We ran DD-PBE0 on HSE06 geometries on the Ge–vacancy pair in diamond cubic Si (space group Fd3̄m) (charge +1, spin 1/2, about Cs symmetry, nucleus: Si with 3 Si at 2.34 to 2.37 Å, 3.86 Å from the atom with the most spin, mean of 2 alike) (remark: sensitive to the k-mesh; rough, as it's sensitive to the k-mesh; the isotropic part lacks core polarization) and found that its isotropic ²⁹Si hyperfine coupling a is -22.6 MHz and its axial ²⁹Si hyperfine coupling b (A∥ = a + 2b) is -2.06 MHz.